DFT results

CsO2Sb in C2/c by HSE06 hybrid DFT → magnetization M 0.00 μ_B/atom
zirconium iridium sulfide (Zr5Ir3S) in P63/mcm by r2SCAN meta-GGA → magnetization M 0.00 μ_B/atom